Calculated properties

Within DFT (PBE), antifluorite Li2S (Fm-3m) (+1.2% biaxial strain in the (111) plane) is found to have a calculated band gap of 3.35 eV.